First-principles data

crystal, symmetry, case, functional, remark, result
β-ZrF4(-111) surface, -, "ligand transfer F* + SiBr4 → Br* + SiFBr3, which hands Br to a top Zr atom (originally bonded to 6 F), 1.80 nm² cell", transition-state theory on RPBE//r2SCAN+rVV10, r2SCAN+rVV10 missed its lab check on barriers, "log10 of the rate of crossing the barrier in s⁻¹ (from the gas at 1 Torr, per free site, 150 °C) -18.0; log10 of the rate of crossing the barrier in s⁻¹ (from the gas at 1 Torr, per free site, 250 °C) -14.6; log10 of the rate of crossing the barrier in s⁻¹ (from the gas at 1 Torr, per free site, 350 °C) -12.3"
bare Ni(111) surface, -, "reaction N2H4 → NHNH2* + H* (dissociative adsorption), 0.83 nm² cell", r2SCAN+rVV10, -, zero-point correction to the activation barrier (from the adsorbed state) -0.19 eV; zero-point correction to the transition-state energy (relative to the separated reactants) -0.11 eV; zero-point correction to the adsorption energy before reaction 0.08 eV; zero-point correction to the reaction energy (from the separated reactants to the product) -0.06 eV
SiCl2N(C(CH3)(NCH(CH3)2))(CH(CH3)2) adsorbed on Ni/Si-terminated NiSi(010) (axes b < a < c), -, -, rev-vdW-DF2, this method missed its lab check, "formation energy (against CH4(g), NH3(g), SiH4(g), HCl(g) and H2(g)) 2.39 eV"
β-Si3N4(0001) with 6.0 NH2/nm² and 6.0 NH/nm², -, "band of the scissor of NH2 bonded to Si (5 modes per cell) at the reacting site before the step Ru(dmbd)(CO)3 → Ru(dmbd)(CO)2* + CO (dmbd = 2,3-dimethylbutadiene), 1.5 nm² cell", r2SCAN+rVV10, not checked against measurements, "infrared intensity (per cell, field normal to the surface) 160 km/mol"
N diffusion along the Σ11 (113)[1-10] symmetric tilt grain boundary in fcc Ir, -, -, GGA-PBEsol, the same calculation in r2SCAN missed its lab check, energy of the substitutional N above the most stable state of N there 0.90 eV; energy of the interstitial N above the most stable state of N there 0.00 eV
a-InGaZnO (In:Ga:Zn = 1:4:1), -, "Ga atom (bonded to 6 O at 1.96 to 2.07 Å), defect-free, quenched sample 5", r2SCAN with semicore states, "such values missed their lab check; a learned potential made the glass; the sign means little, as η is near 1", quadrupole coupling C_Q of ⁷¹Ga 8.4 MHz
Nb, Im-3m, dissolved Be, RPBE on r2SCAN geometries, the same calculation in r2SCAN missed its lab check on differences between solutes, "equilibrium activation energy of diffusion by vacancies, from its most stable site 3.12 eV"
HfN, Fm-3m, "freestanding nanowire (growth direction [100], diameter 0.62 nm), 12 atoms per repeat, as Hf6N6", PBEsol on rescaled r2SCAN geometries, not checked against measurements, excess energy over the bulk crystal (0 K) 1.031 eV/atom; excess energy per nominal surface area (0 K) 2.27 J/m²
interstitial H near the interface of amorphous Al2O3 on bixbyite In2O3(001), -, "2.6 Å into the bixbyite In2O3 from interface 2, bonded to 1 O at charge +1, bonded to 1 In at charge -1", HSE, one site in one model; one charge is only metastable; this method missed its lab check; includes rebonding, mass-weighted displacement ΔQ between the charge states (+1/-1) 11.0 amu^½ Å
"free-standing HfO2 slab (parent phase: tetragonal P42/nmc, orientation: (101), cation layers: 6)", -, "indexed on a 3.6 × 3.6 × 5.2 Å cell, with 2 H2O taken up on each face, doped with 2 Y for Hf and 1 O vacancy per 45 Å² cell, dopants in the second cation layer at the face with the lower vacuum level before doping", LDA on r2SCAN+rVV10 geometries, the same calculation in r2SCAN+rVV10 missed its lab check; the doped film is only metastable with the dopants in the middle, segregation energy from the film's middle (negative if favorable) 0.097 eV per Y
monoclinic ZrO2, P2_1/c, "Cl-for-O substitution next to a F-for-O substitution, charge +1, spin 1/2, on the O site with 3 Zr at a mean 2.09 Å and the O site with 3 Zr at a mean 2.09 Å, about C1 symmetry, nucleus: O with 4 Zr at 2.17 to 2.26 Å, 2.17 Å from the atom with the most spin", PBEsol on HSE06 geometries, -, isotropic ¹⁷O hyperfine coupling a 0.81 MHz; axial ¹⁷O hyperfine coupling b (A∥ = a + 2b) -2.48 MHz; quadrupole coupling eQVzz/h of ¹⁷O -0.99 MHz; net spin on the atom (in its Voronoi cell) 0.033 electrons
"Hf0.5Zr0.5O2 (polar orthorhombic, No. 29) doped with Mg and Ta on 6.25% and 12.5% of the cation sites respectively", -, "stress-free, one quasi-random Hf13Zr13Ta4Mg2O64 cell, uniform polarization reversal with the polar and spacer layers swapping roles", r2SCAN+rVV10, another path to the same state is lower, volume per cation site (at the transition state) 35.16 Å³; calculated band gap (at the transition state) 4.3 eV